HSE06 run on ZnAgBa4 (P4/mmm, No. 123) finished: ΔEf = -0.1 eV per atom
HSE06 run on GaLa2Te (R-3m, No. 166) (remark: doubtful: it includes the strain energy of another functional's geometry) finished: ΔEf = -1.2 eV per atom